According to PBE-1/2 on O 2p and S 3p, Lu2O2S [P-3m1] (shells: O 2p S 3p) has an offset ΔEg of the smallest direct gap above the bandgap in PBE-1/2 (corrected shells: O-2p, S-3p) of 0.06 eV.